r2SCAN+rVV10 gives trigonal RbSb (P3121, trigonal) a net moment of 0.00 μB per atom.
PBE gives tetragonal DyPtAuIn (P42/mmc, tetragonal) (remark: 4f moments left out) a net moment of 0.00 μB per atom.
r2SCAN predicts that tetragonal CsKLi2Br4 (I-4, tetragonal) has a net moment of 0.00 μB per atom.
PBE gives NaOH (P4122) a net moment of 0.00 μB per atom.
r2SCAN gives CsNaThF6 (P-3) a net moment of 0.00 μB per atom.
r2SCAN+U gives monoclinic NiMn2F6 (P2/m, monoclinic) a net moment of 0.89 μB per atom.
r2SCAN gives tetragonal CsFeO2 (I-42d, tetragonal) a net moment of 0.00 μB per atom.
PBE predicts that HfFe4Si2 (P42/mnm) has a net moment of 0.00 μB per atom.
r2SCAN+rVV10 predicts that hexagonal Na3SeS2 (P-62m, hexagonal) has a net moment of 0.00 μB per atom.
HSE06 gives monoclinic CuMnF4 (P21/c, monoclinic) a net moment of 0.67 μB per atom.
r2SCAN gives rhombohedral LiTi2Se3 (R-3m, rhombohedral) a net moment of 0.00 μB per atom.
rev-vdW-DF2 predicts that Ca2PoCl2 (R-3m) has a net moment of 0.00 μB per atom.
r2SCAN+rVV10 predicts that Si16Sb8As30Te9 (P-3) has a net moment of 0.00 μB per atom.
PBE gives tetragonal palladium(II) chloride (P4/mmm, tetragonal) a net moment of 0.00 μB per atom.
r2SCAN gives Pb2ZnF6 (P21/c) a net moment of 0.00 μB per atom.
r2SCAN gives tetragonal NaSr2Cd6 (I41/amd, tetragonal) a net moment of 0.00 μB per atom.